First-principles data

Compound  Space group  System  Theory  Result
Zr4InGa  C2/m  -  PBEsol  electronic DOS in a window of about ±0.2 eV centered on the Fermi energy 0.760 states/eV per atom; Hill-averaged shear modulus G_H 51.42 GPa; Hill-averaged Young's modulus 132.9 GPa; Poisson's ratio ν_H in the Hill approximation 0.292; longitudinal wave velocity of the polycrystalline aggregate 4.884 km/s; speed of sound (shear waves, polycrystal) 2.646 km/s
CoNi₅  P4/mmm, tetragonal  uniaxial [110] strain of +1.6%  MEAM (force field)  energy relative to the unstrained structure 1.417 meV/atom; σ (uniaxial, tension positive) 2.621 GPa